1. C2H6SBr2 (P21/m): r2SCAN+D4 ρ 2.37 g/cc, energy relative to the most stable decomposition products 22 meV per atom